We ran r2SCAN+rVV10 on a loss peak (mostly the Sn-H stretch of SnH bonded to three Si) in the infrared difference spectrum (after less before, reacting groups only, field normal to the surface, 20 cm-1 line width) of the step Cl* + H* → HCl(g) (at neighbouring atoms of two dimers in one row (Si-Cl and Sn-H)) on otherwise unpassivated Si(001)-2×1 surface (2.4 nm² cell) (remark: not checked against measurements; this method's intensities are noisy on Si and Ge, and weak ones by twofold or more; the product may have lower forms) and found that its IIR lost per cell (one line of equal height) is 32 km/mol.
When a loss peak (mostly the antisymmetric C-H stretch of CH3 bonded to N) in the infrared difference spectrum (after less before, reacting groups only, field normal to the surface, 20 cm-1 line width) of the step O-H* + O-Hf(C5H5)(NMe2)2* → (O)2Hf(C5H5)(NMe2)* + HNMe2 (earlier: HfCp(NMe2)3 binds at O-H and loses NMe2 as HNMe2) on OH-terminated amorphous SiO2 (4.1 OH nm⁻²) (1.5 nm² cell) is calculated with r2SCAN+rVV10 (remark: not checked against measurements; one small patch, and a learned potential made the glass; the product may have lower forms), the IIR lost per cell (one line of equal height) is 8.1 km/mol.